Computed values

amorphous In-Ga-Zn-O (In:Ga:Zn = 3:2:1), O atom (bonded to 3 In and 1 Ga at 1.83 to 2.29 Å), defect-free, melt-quenched sample 3
functional: DFT (r2SCAN)
remark: such values missed their lab check; a learned potential made the glass
quadrupole coupling C_Q of ¹⁷O: -3.42 MHz
field-gradient asymmetry η: 0.66

amorphous In-Zn oxide (In:Zn = 5:1), O atom (bonded to 4 In; to 3 In without the defect; 3.42 Å from the defect) at interstitial H (charge -1; as a hydroxyl; nearest metals Zn at 2.4 Å, In at 2.6 Å, In at 2.6 Å, In at 2.7 Å and In at 2.9 Å)
functional: LAK on r2SCAN geometries
remark: such values missed their lab check; a learned potential made the glass; metals trap two of the electrons, and in HSE06 such forms are almost never as stable as charge +1; includes a lasting rearrangement of the glass; the sign means little, as η is near 1
quadrupole coupling C_Q of ¹⁷O: -2.40 MHz

amorphous oxide of In and Zn in the atomic ratio 1:1, O atom (bonded to 4 In at 2.21 to 2.30 Å), defect-free, melt-quenched sample 5
functional: DFT (r2SCAN)
remark: such values missed their lab check; a learned potential made the glass
quadrupole coupling C_Q of ¹⁷O: -1.93 MHz
field-gradient asymmetry η: 0.47

amorphous InGaZnO4 of low density (4.75 g/cm³), O atom (bonded to 1 In and 2 Ga; 3.83 Å from the defect) at interstitial H (charge -1; as a hydroxyl; nearest metals In at 2.5 Å, Zn at 2.7 Å, Zn at 2.7 Å, In at 3.6 Å and Ga at 3.6 Å)
functional: LAK on r2SCAN geometries
remark: such values missed their lab check; a learned potential made the glass; metals trap two of the electrons, and in HSE06 such forms are almost never as stable as charge +1
quadrupole coupling C_Q of ¹⁷O: -5.07 MHz

amorphous Ga-Zn oxide (Ga:Zn = 1:5), O atom (bonded to 1 Ga and 3 Zn at 1.95 to 2.02 Å), defect-free, quenched sample 3
functional: HSE06 on r2SCAN geometries
remark: such values missed their lab check; a learned potential made the glass
quadrupole coupling C_Q of ¹⁷O: -1.42 MHz

amorphous In-Ga oxide (In:Ga = 1:5), O atom (bonded to 3 Ga; 3.23 Å from the defect) at interstitial H (charge -1; as a hydroxyl; nearest metals In at 2.5 Å, Ga at 2.6 Å, Ga at 2.6 Å, In at 3.0 Å and Ga at 3.2 Å)
functional: DFT (r2SCAN)
remark: such values missed their lab check; a learned potential made the glass; metals trap two of the electrons, and in HSE06 such forms are almost never as stable as charge +1
quadrupole coupling C_Q of ¹⁷O: 5.74 MHz
field-gradient asymmetry η: 0.23

amorphous oxide of Ga and Zn in the atomic ratio 2:1, O atom (bonded to 2 Ga and 2 Zn; 3.58 Å from the defect) at an O vacancy holding one H (charge +1; as H on metal; the missing O was bonded to 3 Ga; nearest metals Ga at 1.8 Å, Ga at 1.9 Å, Ga at 2.9 Å, Ga at 3.5 Å and Zn at 3.5 Å)
functional: LAK on r2SCAN geometries
remark: such values missed their lab check; a learned potential made the glass
quadrupole coupling C_Q of ¹⁷O: -4.17 MHz

amorphous In-Ga-Zn-O (In:Ga:Zn = 3:1:1), O atom (bonded to 3 In and 1 Zn; 3.47 Å from the defect) at interstitial H (charge +1; as a hydroxyl; nearest metals Ga at 2.4 Å, Zn at 2.4 Å, Zn at 2.7 Å, In at 3.0 Å and In at 3.2 Å)
functional: LAK on r2SCAN geometries
remark: such values missed their lab check; a learned potential made the glass
quadrupole coupling C_Q of ¹⁷O: -2.06 MHz

amorphous oxide of In and Zn in the atomic ratio 1:3, O atom (bonded to 2 In and 3 Zn; to 1 In and 3 Zn without the defect; 3.81 Å from the defect) at interstitial H (charge -1; as a hydroxyl; nearest metals In at 2.6 Å, Zn at 2.7 Å, In at 2.7 Å, Zn at 2.9 Å and Zn at 2.9 Å)
functional: LAK on r2SCAN geometries
remark: such values missed their lab check; a learned potential made the glass; it may ionize in a larger cell; metals trap two of the electrons, and in HSE06 such forms are almost never as stable as charge +1; includes a lasting rearrangement of the glass
quadrupole coupling C_Q of ¹⁷O: -2.76 MHz

amorphous-phase In2O3, O atom (bonded to 3 In at 2.12 to 2.16 Å), defect-free, melt-quenched sample 6
functional: HSE06 on r2SCAN geometries
remark: such values missed their lab check; a learned potential made the glass
quadrupole coupling C_Q of ¹⁷O: 4.33 MHz

amorphous In-Ga-Zn-O (In:Ga:Zn = 2:1:3), O atom (bonded to 2 In and 1 Ga; 3.17 Å from the defect) at interstitial H (charge -1; as H on metal; nearest metals In at 1.9 Å, In at 2.0 Å, In at 3.0 Å, Zn at 3.5 Å and Zn at 3.6 Å)
functional: HSE06 on r2SCAN geometries
remark: such values missed their lab check; a learned potential made the glass; usually not the lowest form at this charge; includes a lasting rearrangement of the glass
quadrupole coupling C_Q of ¹⁷O: 4.83 MHz

amorphous oxide of In and Zn in the atomic ratio 1:5, O atom (bonded to 2 In and 1 Zn at 1.95 to 2.06 Å), defect-free, melt-quenched sample 3
functional: DFT (r2SCAN)
remark: such values missed their lab check; a learned potential made the glass
quadrupole coupling C_Q of ¹⁷O: 5.36 MHz
field-gradient asymmetry η: 0.71

amorphous In-Ga-Zn-O (In:Ga:Zn = 2:1:2), O atom (bonded to 1 In, 1 Ga and 1 Zn; 3.71 Å from the defect) at interstitial H (charge -1; as a hydroxyl; nearest metals Zn at 2.3 Å, Zn at 2.4 Å, In at 2.4 Å, Zn at 2.5 Å and Ga at 3.3 Å)
functional: HSE06 on r2SCAN geometries
remark: such values missed their lab check; a learned potential made the glass; it may ionize in a larger cell; metals trap two of the electrons, and in HSE06 such forms are almost never as stable as charge +1
quadrupole coupling C_Q of ¹⁷O: 5.92 MHz

amorphous oxide of In and Zn in the atomic ratio 1:2, O atom (bonded to 2 In and 1 Zn; to 3 In and 1 Zn without the defect; 3.19 Å from the defect) at an O vacancy holding one H (charge -1; as H on metal; the missing O was bonded to 4 Zn; nearest metals Zn at 1.6 Å, Zn at 1.6 Å, Zn at 1.8 Å, Zn at 2.1 Å and Zn at 3.3 Å)
functional: HSE06 on r2SCAN geometries
remark: such values missed their lab check; a learned potential made the glass; it may ionize in a larger cell; metals trap two of the electrons, and in HSE06 such forms are almost never as stable as charge +1
quadrupole coupling C_Q of ¹⁷O: 2.96 MHz

amorphous In-Ga-Zn oxide (In:Ga:Zn = 1:3:6), O atom (bonded to 1 Ga and 3 Zn; to 1 Ga and 2 Zn without the defect; 2.59 Å from the defect) at an O vacancy (charge 0; the missing O was bonded to 1 Ga and 3 Zn; nearest metals Ga at 1.4 Å, Zn at 1.7 Å, Zn at 1.8 Å, Zn at 2.5 Å and Zn at 3.5 Å)
functional: LAK on r2SCAN geometries
remark: such values missed their lab check; a learned potential made the glass
quadrupole coupling C_Q of ¹⁷O: 4.29 MHz

amorphous oxide of Ga and Zn in the atomic ratio 1:2, O atom (of a hydroxyl; neighbours Zn at 1.94 Å (which has 4 O), Zn at 2.11 Å (4 O); H at 0.974 Å; 0.97 Å from the defect) at interstitial H (charge -1; as a hydroxyl; nearest metals Zn at 2.4 Å, Ga at 2.6 Å, Zn at 2.6 Å, Ga at 2.6 Å and Zn at 3.0 Å)
functional: DFT (r2SCAN)
remark: such values missed their lab check; a learned potential made the glass; metals trap two of the electrons, and in HSE06 such forms are almost never as stable as charge +1; the sign means little, as η is near 1
quadrupole coupling C_Q of ¹⁷O: 5.53 MHz
field-gradient asymmetry η: 0.89

amorphous In-Ga-Zn oxide (In:Ga:Zn = 10:1:1), O atom (neighbours Ga at 1.88 Å (which has 3 O), In at 2.10 Å (5 O), In at 2.14 Å (5 O); 2.59 Å from the defect) at an O vacancy with one H 2.7 Å away (charge -1; as H on metal; the missing O was bonded to 3 In; the metals nearest to the vacant site are Ga at 1.6 Å, In at 2.1 Å, In at 2.1 Å, In at 2.2 Å and In at 3.9 Å)
functional: DFT (r2SCAN)
remark: such values missed their lab check; a learned potential made the glass; it may ionize in a larger cell; metals trap two of the electrons, and in HSE06 such forms are almost never as stable as charge +1
quadrupole coupling C_Q of ¹⁷O: 4.71 MHz
field-gradient asymmetry η: 0.82

amorphous-phase Ga2O3, O atom (bonded to 3 Ga; 3.46 Å from the defect) at interstitial H (charge +1; as a hydroxyl; nearest metals Ga at 2.4 Å, Ga at 2.5 Å, Ga at 3.0 Å, Ga at 3.1 Å and Ga at 3.2 Å)
functional: DFT (r2SCAN)
remark: such values missed their lab check; a learned potential made the glass
quadrupole coupling C_Q of ¹⁷O: 4.97 MHz
field-gradient asymmetry η: 0.28

amorphous oxide of In and Ga in the atomic ratio 2:1, O atom (bonded to 3 In; 3.62 Å from the defect) at an O vacancy (charge +2; the missing O was bonded to 2 In and 1 Ga; nearest metals Ga at 2.1 Å, In at 2.3 Å, In at 2.4 Å, In at 3.4 Å and In at 3.6 Å)
functional: LAK on r2SCAN geometries
remark: such values missed their lab check; a learned potential made the glass
quadrupole coupling C_Q of ¹⁷O: 5.20 MHz

amorphous In-Ga-Zn-O (In:Ga:Zn = 1:4:1), O atom (bonded to 2 Ga and 1 Zn; 3.09 Å from the defect) at an O vacancy holding one H (charge +1; as H on metal; the missing O was bonded to 1 In, 1 Ga and 1 Zn; nearest metals Ga at 1.9 Å, In at 2.2 Å, Zn at 2.2 Å, Ga at 3.4 Å and Ga at 3.6 Å)
functional: LAK on r2SCAN geometries
remark: such values missed their lab check; a learned potential made the glass
quadrupole coupling C_Q of ¹⁷O: 5.74 MHz

amorphous oxide of In and Zn in the atomic ratio 2:1, O atom (bonded to 3 In and 1 Zn at 1.96 to 2.42 Å), defect-free, melt-quenched sample 8
functional: HSE06 on r2SCAN geometries
remark: such values missed their lab check; a learned potential made the glass; the sign means little, as η is near 1
quadrupole coupling C_Q of ¹⁷O: -2.69 MHz

amorphous In-Ga-Zn-O (In:Ga:Zn = 1:2:1), O atom (bonded to 1 In, 1 Ga and 1 Zn; 2.71 Å from the defect) at interstitial H (charge -1; as H on metal; nearest metals Ga at 1.6 Å, Zn at 2.1 Å, In at 2.8 Å, Zn at 3.0 Å and Zn at 3.2 Å)
functional: DFT (r2SCAN)
remark: such values missed their lab check; a learned potential made the glass; usually not the lowest form at this charge
quadrupole coupling C_Q of ¹⁷O: 5.00 MHz
field-gradient asymmetry η: 0.30

amorphous oxide of In and Ga in the atomic ratio 1:1, O atom (bonded to 1 In and 2 Ga; 2.84 Å from the defect) at an O vacancy holding one H (charge -1; as H on metal; the missing O was bonded to 1 In and 2 Ga; nearest metals Ga at 2.0 Å, Ga at 2.2 Å, In at 2.3 Å, In at 2.8 Å and In at 3.5 Å)
functional: HSE06 on r2SCAN geometries
remark: such values missed their lab check; a learned potential made the glass; metals trap two of the electrons, and in HSE06 such forms are almost never as stable as charge +1; includes a lasting rearrangement of the glass
quadrupole coupling C_Q of ¹⁷O: 5.16 MHz

amorphous In-Ga-Zn-O (In:Ga:Zn = 4:1:1), O atom (bonded to 3 In; 2.88 Å from the defect) at interstitial H (charge +1; as a hydroxyl; nearest metals In at 2.5 Å, Zn at 2.5 Å, In at 2.6 Å, In at 2.8 Å and In at 3.0 Å)
functional: DFT (r2SCAN)
remark: such values missed their lab check; a learned potential made the glass
quadrupole coupling C_Q of ¹⁷O: 5.57 MHz
field-gradient asymmetry η: 0.18